Compound  Case  Functional  Remark  Energy change from the stoichiometric interface (relative to F2 at 0 K, uncorrected) [eV per F added]
orthorhombic (Pca2_1) Hf0.5Zr0.5O2(001) ferroelectric capacitor with W(110) electrodes at zero bias  8 cation planes thick, ordered alloy, bcc W strained to fit the film, abrupt single-domain model, polarization counted from cubic fluorite, with 1/2 F added for each outermost cation at its top interface, polarized toward the top interface  RPBE on r2SCAN+rVV10 geometries  not checked against measurements; includes any change in the interface's reconstruction  -3.41
orthorhombic (Pca2_1) Hf0.5Zr0.5O2(001) ferroelectric capacitor with Mo(110) electrodes at zero bias  8 cation planes thick, ordered alloy, bcc Mo strained to fit the film, abrupt single-domain model, polarization counted from cubic fluorite, with 1/2 F added for each outermost cation at its top interface, polarized toward the top interface  r2SCAN+rVV10  not checked against measurements; includes any change in the interface's reconstruction  -4.56
TiN/o-Hf0.5Zr0.5O2/TiN stack in short circuit ((001)-oriented Pca2_1 film, Ti-terminated (111) electrodes)  8 cation planes thick, ordered alloy, rock-salt TiN strained to fit the film, abrupt single-domain model, polarization counted from cubic fluorite, with 1/2 F added for each outermost cation at its top interface, polarized away from the top interface  spin-polarized r2SCAN+rVV10 on geometries relaxed without spin  not checked against measurements; the reference film became distorted at an interface; includes any change in the interface's reconstruction  -4.83